First-principles data

Calculations on a Ga atom (bonded to 4 O; 3.79 Å from the defect) at interstitial H (charge -1; as H on metal; nearest metals Zn at 1.7 Å, In at 1.9 Å, Ga at 3.1 Å, Ga at 3.4 Å and Zn at 3.4 Å) in reduced-density amorphous InGaZnO4 (ρ = 5.53 g cm⁻³) with LAK on r2SCAN geometries (remark: such values missed their lab check; a learned potential made the glass; usually not the lowest form at this charge) yield a gallium-71 quadrupolar coupling C_Q of -23.0 MHz.
Calculations on the reactant complex of the gas-phase ligand exchange Si(CH3)3(N(CH3)2) + SiH2Cl2 → SiCl(CH3)3 + SiH2ClN(CH3)2 (singlet) with PBE0-D3(BJ)//ωB97X-D3(BJ) (remark: not checked against measurements) yield a ΔH(298 K) relative to separated reactants of -21.6 kJ mol⁻¹.
Calculations on the aqueous equilibrium [WOF3(OH)(H2O)] + HF ⇌ [WOF4(H2O)] + H2O with DLPNO-CCSD(T)/CBS//B3LYP-D4 plus ωB97M-V/SMD solvation with no outer waters (remark: not checked against measurements, and ωB97M-V/SMD's mean absolute error on binding constants is 8.1 log units) yield a log_10 K (25 °C) of 1.6.
Calculations on the gas-phase reaction Al(CH3)2Br → Al(CH2)Br + CH4 with PBE0-D3(BJ) yield a magnitude of the imaginary frequency at the transition state of 1256 cm-1, a length of the breaking C-H bond in the transition state of 1.674 angstrom, a length of the breaking Al-C bond in the transition state of 2.177 angstrom and a length of the forming C-H bond in the transition state of 1.334 angstrom.
With r2SCAN ΔSCF on r2SCAN+rVV10 geometries, we obtain for an O atom (in a molecule with no bond to the surface; bonded to H and P; donating an H bond to O) of intact adsorbed BuPO3H2 on am-SiO2 with a surface OH concentration of 4.1 per nm² (coverage 0.69 per nm²) (remark: not checked against measurements; one small patch, and a learned potential made the glass; the surface is metastable, as it has a lower form) a core-level O 1s binding-energy shift (relative to O bonded to H and P in gaseous BuPO3H2) of -0.66 eV, an initial-state part of the O 1s shift (relative to O bonded to H and P in gaseous BuPO3H2) of 0.30 eV and a final-state (screening) part of the O 1s shift (relative to O bonded to H and P in gaseous BuPO3H2) of -0.96 eV.
Calculations on bis(cyclopentadienyl)dimethylhafnium adsorbed on a full inhibitor layer of 3-hexyne (bound by hexyne → C6H9* + ½ H2; 3.4 per nm²), less one molecule per cell, on clean W(110) surface (1.48 nm² cell) with r2SCAN+rVV10 yield a shortest intermolecular H···H contact (molecule to inhibitor) of 2.10 angstrom, a height of the precursor Hf atom above the topmost heavy atom of the undisturbed layer of 2.0 angstrom and a net molecular charge in the adsorbed state (Bader partitioning) of -0.01 e.
Calculations on a Sb dopant on an Al site in alpha-Al2O3 (charge +2, atom: O with 3 Al at 1.89 to 2.06 Å and 1 Sb at 1.93 Å, 1.9 Å from the defect) with PBEsol ΔSCF on r2SCAN geometries (remark: such values missed their lab check) yield an O 1s core-level binding energy shift from the defect-free crystal of 1.63 eV.
With B2GP-PLYP-D3(BJ)//ωB97X-D3(BJ), we obtain for gas-phase dissociative attachment (e + GaH(OH2) → H + Ga(OH2)⁻, anion made up of weakly associated fragments) (remark: not checked against measurements) a 0 K thermochemical threshold energy of 2.41 eV.
Calculations on tetragonal HfCo2Si2 in I4/mmm, tetragonal with DFT (PBEsol) (remark: not checked against measurements) yield a total Fermi surface area, summed over both spins of 25.1 Å⁻², a mean Fermi velocity vF of 4.96 ×10⁵ m/s and a g(EF), electronic density of states per atom at the Fermi level of 0.455 states/(eV atom).
Calculations on an O atom (bonded to 3 Ga at 1.90 to 1.95 Å) in glassy Ga2O3 (defect-free, quenched sample 3) with HSE06 on r2SCAN geometries (remark: such values missed their lab check; a learned potential made the glass) yield a ¹⁷O QCC (C_Q) of 5.87 MHz.
Calculations on a suspended (110)-oriented film, 0.21 nm in thickness, of cubic RuSi in Pm-3m, cubic (1 atomic layer) with DFT (r2SCAN) (remark: magnetic here, unlike the bulk, perhaps spuriously) yield a g(EF), electronic density of states per atom at the Fermi level of 0.501 states/(eV atom).
Calculations on aniline adsorbed on Si(110), with one H on each top Si atom (coverage 0.80 per nm², intact) with r2SCAN+rVV10 yield a substrate deformation energy E_def,sub of 0.01 eV, a distortion energy of the adsorbate, E_dist,ads of 0.00 eV, an E_int between the deformed adsorbate and surface of -0.50 eV and a dispersion component of the adsorption energy from the nonlocal correlation functional of -0.30 eV.
Calculations on Mg substituting for Ga at the I1 intrinsic stacking fault on (0001) in hexagonal GaN in P63mc, hexagonal (charge -1) with DFT (r2SCAN) yield a QTAIM charge of Mg in the site adjacent to the fault plane of 1.70 e, a nearest-neighbour distance of Mg at the site closest to the fault plane of 2.033 angstrom, a Bader charge of Mg far from the fault of 1.70 e and a shortest bond length of Mg in the bulk-like region away from the fault of 2.033 angstrom.
With r2SCAN+rVV10, we obtain for an inhibitor layer of 3-hexyne (bound by hexyne → C6H9* + ½ H2) on bare Pt(111) (1.67 nm² cell) (remark: this method missed its lab check on layers' densities and losses) a full-layer coverage, until sites run out or further molecules gain over 2.0 eV less than the first of 3.0 molecules per nm².
Calculations on the reaction O-H* + Mo(C6H6)2 → O-Mo(C6H6)(C6H6·H)* on β-Si3N4(0001) with 6.0 OH and 6.0 NH per nm² (1.50 nm² cell) with ωB97M-V//r2SCAN+rVV10 (remark: r2SCAN+rVV10 missed its lab check on barriers; a lower path may exist; a structure isn't fully relaxed; the slab has a lower form) yield a saddle-point energy relative to the isolated reactants of 0.93 eV.
Calculations on MeOH adsorbed on fluorinated monoclinic HfO2(001), with 7.6 bridging F per nm² (coverage 0.95 per nm², intact) with r2SCAN+rVV10 (remark: one of several forms of this termination; the surface is metastable, as it has a lower form) yield a substrate deformation energy E_def,sub of 0.30 eV, a distortion energy of the adsorbate, E_dist,ads of 0.04 eV, an E_int between the deformed adsorbate and surface of -1.88 eV, a dispersion component of the adsorption energy from the nonlocal correlation functional of -0.23 eV, a ΔZPE_ads of 0.08 eV and a highest harmonic vibrational frequency of the adsorbate of 3406 cm-1.
With transition-state theory on rev-vdW-DF2//r2SCAN+rVV10, we obtain for tricarbonyl(1,3-cyclohexadiene)ruthenium adsorbed on clean Ru(0001) surface (1.01 nm² cell) (remark: this method missed its lab check on desorption) an Arrhenius desorption activation energy of the intact molecule at 250 °C of 3.57 eV, a decadic logarithm of the molecular desorption rate constant in s⁻¹ at 150 °C of -21.7, a decadic logarithm of the molecular desorption rate constant in s⁻¹ at 250 °C of -13.5, a decadic logarithm of the molecular desorption rate constant in s⁻¹ at 350 °C of -8.0 and a decadic logarithm of the molecular desorption rate constant in s⁻¹ at 450 °C of -4.1.
Calculations on Pca21-phase HfO2 in which Zr fills adjacent cation planes normal to b in turn, on 50% of the cation sites (stress-free, Hf16Zr16O64 cell, single domain, axis 1 the long one and 3 along the polarization as counted from fluorite) with r2SCAN+rVV10 (remark: not checked against measurements) yield a C11 of 396 GPa, a C22 of 405 GPa, a C33 of 392 GPa, a C23 of 131 GPa, a C13 of 116 GPa and a C12 of 154 GPa.
With LAK on r2SCAN geometries, we obtain for an O atom (neighbours Ga at 1.96 Å (which has 5 O), Zn at 1.97 Å (4 O), Zn at 1.98 Å (5 O), Zn at 2.06 Å (4 O); 3.55 Å from the defect) at an O vacancy (charge 0; the missing O was bonded to 1 In, 1 Ga and 2 Zn; nearest metals Ga at 1.4 Å, Zn at 1.4 Å, In at 2.5 Å, Zn at 2.7 Å and Zn at 3.4 Å) in amorphous In-Ga-Zn oxide (In:Ga:Zn = 1:3:2) (remark: such values missed their lab check; a learned potential made the glass) a ¹⁷O QCC (C_Q) of 2.80 MHz and an EFG asymmetry parameter η of 0.23.
Calculations on a Bi dopant on a Ti site in anatase TiO2 in I41/amd, tetragonal (in its lowest form at each charge) with hybrid DFT (HSE06) (remark: not checked against measurements) yield a lowest eigenvalue of the elastic dipole tensor in charge state +1, with the Fermi level at the VBM (positive for lattice expansion) of 15.0 eV, an intermediate principal value of the elastic dipole tensor (positive = expansive) for charge state +1, Fermi level at the VBM of 15.0 eV and a highest elastic dipole principal value for the defect with charge +1, Fermi level at the top of the valence band (expansion positive) of 15.1 eV.
Calculations on the aqueous-phase oxidation of Si(SiH3)3-SiH3 (a model cluster for silicon) by HO2⁻ at the Si-Si bond (3 further explicit waters, etchant at 1 mol/L, an alternative to the lowest path found, multistep oxidation) with ωB97M-V/SMD//B3LYP-D4 (remark: this method missed its lab check; a structure keeps a stray imaginary mode) yield a Gibbs free energy barrier at 25 °C (largest rise from the reactants or any preceding minimum) of 45.7 kJ mol⁻¹.
Calculations on a P dopant on an In site in monoclinic ordered In0.125Al0.875N in Cm, monoclinic (an ordered alloy) with hybrid DFT (HSE06) yield a closest phosphorus–nitrogen distance, charge state +2 of 1.68 angstrom, a P dopant offset from the lattice site at q = +2 of 0.03 angstrom, a closest phosphorus–nitrogen distance, charge state 0 of 1.76 angstrom and a P dopant offset from the lattice site at q = 0 of 0.13 angstrom.
Calculations on a shorted capacitor of wurtzite GaN (0001) between Nb-ended NbN(111) electrodes (8 cation planes thick, rock-salt NbN strained to fit the film, single domain) with PBEsol with a finer k-mesh on r2SCAN+rVV10 geometries (remark: the same calculation in r2SCAN+rVV10 missed its lab check; an interface reacted; a band edge is near the Fermi level in r2SCAN+rVV10, so carriers may spill into the film; includes any change in the interface's bonding) yield a switching-induced shift of the electron injection barrier (P away from minus toward the electrode) of 0.51 eV.
With RPBE, we obtain for a single Mo adatom at a close-packed step of fcc Co(100) (remark: the adatom is metastable, as it's lower once it enters or rearranges the surface) a minimum Co distance at the step's foot of 2.38 angstrom, an AIM atomic charge at the step's foot of 0.38 e and an absolute Hirshfeld spin moment at the foot of the step of 1.05 μ_B.